Task: estimate the HSE06 result for S on O's site next to Y on Hf's site in monoclinic HfO2 in P21/c (charge 0, spin 1/2, on the O site with 3 Hf at a mean 2.08 Å, about C1 symmetry, nucleus: Y with 6 O at 2.16 to 2.32 Å and 1 S at 2.90 Å, part of the defect, 2.9 Å from the atom with the most spin) (remark: this charge is never the stable one).
Answer: net spin within the atom's Voronoi cell 0.021 electrons, N_s↑ − N_s↓ in the atom's PAW sphere 0.001 electrons, PAW-sphere p spin population of the atom 0.008 electrons, d-orbital spin population in the atom's PAW sphere 0.012 electrons and f-electron spin density integrated over the atomic PAW sphere 0.002 electrons

Task: estimate the DD-PBE0 on HSE06 geometries result for the Ag_Si defect in 4H-silicon carbide (4H polytype, charge +1, spin 1, on the hexagonal site of Si, about C1 symmetry, nucleus: Si with 4 C at 1.85 to 1.88 Å, 1.85 Å from the atom with the most spin).
Answer: net spin within the atom's Voronoi cell 0.009 electrons